First-principles data

Within MS1, hexagonal ScZrN (P-6m2) is found to have an energy of formation of -1.26 eV per atom.

Within r2SCAN+SOC, PtPdCuSn (I-4m2) is found to have an energy of formation of -0.37 eV per atom.

Within PBEsol, monoclinic InB3As2SbP (Pm) is found to have a volume of 18.6 Å³ per atom.

tetragonal Cd2ZnS2Te (I-4m2) was studied in Stillinger-Weber (force field), where its shear modulus (Hill average) equals 24.68 GPa, its Young's modulus (Hill average) equals 65.50 GPa, its elastic constant C11 equals 109.0 GPa, its elastic constant C12 equals 39.36 GPa, its elastic constant C13 equals 47.29 GPa and its elastic constant C33 equals 84.65 GPa.